When the neutral W vacancy (V_W) in C11b WSi₂ (-0.5% biaxial strain in the (001) plane, 27-atom supercell) is calculated with PBEsol, the N(E) within ~0.4 eV of E_F is 0.166 states/eV per atom.
We ran PBE+D3(BJ) on a two-dimensional (2D) nanosheet of Bi₂Te₃ [R-3m] (2-layer-thick film) and found that its average nearest-neighbor distance ⟨d_NN⟩ is 3.097 angstrom, its height difference Δz between the highest and lowest atoms is 17.71 angstrom and its average interlayer spacing is 10.16 angstrom.
When ThBiSe [P4/nmm] is calculated with r2SCAN, the a is 4.388 angstrom, the cell parameter along the c axis is 8.839 angstrom, the mass per unit volume is 10.15 g/cm3, the average nearest-neighbor distance ⟨d_NN⟩ is 3.034 angstrom and the minimum distance between any two atoms is 2.999 angstrom.
We ran PET-MAD-S 1.6 (machine-learned potential) on a (11-20)-oriented surface of δ′-NbN (slab thickness = 6.0 Å) and found that its surface energy γ is 2.6 J/m2.